Computed values

Within r2SCAN, TaMn2Ga (P4/mmm) ((001) plane strained biaxially by +3.6%, remaining dimensions unchanged) is found to have a calculated band-gap energy of 0.00 eV.
ZrCoPtAl (F-43m) was studied in WC, where its calculated band-gap energy equals 0.00 eV.
Within HSE06, YbPd3B2 (P6/mmm) (remark: 4f levels left out) is found to have a calculated band-gap energy of 0.00 eV.
Within HSE06+D3(BJ), C5H12N2S (P21/c) (at 2 GPa) is found to have a calculated band-gap energy of 5.13 eV.
Sn2BiAsSe5 (Cmc2_1) (constrained to the Sn2BiSbSe5 lattice) was studied in PBEsol, where its calculated band-gap energy equals 0.00 eV.
NaAgBaFeV2O8 (P3m1) (-1% biaxial strain parallel to (0001)) was studied in HSE06 (remark: doubtful: a missing or small moment may come from starting with too little spin, or none), where its calculated band-gap energy equals 2.93 eV.
Experiment gives unstrained S (native sulfur, Fddd) a band gap of 2.6 eV (approximate). S (P3_221) (+4.5% biaxial strain parallel to (11-20)) was studied in HSE06+D3, where its calculated band-gap energy equals 2.88 eV.
Within HSE06, CaNbVO6 (Cm) (applied [010]–[100] shear of +4.5%) is found to have a calculated band-gap energy of 4.03 eV.
Ru6Ag6CuNi3 (Fmm2) was studied in PBEsol, where its calculated band-gap energy equals 0.00 eV.
Within LDA, NbMo2O8 (P-3m1) is found to have a calculated band-gap energy of 0.00 eV.
Within B3LYP, Mg4CdHgS6 (P1) is found to have a calculated band-gap energy of 3.37 eV.
RhZn2Ga (P21/m) was studied in r2SCAN, where its calculated band-gap energy equals 0.00 eV.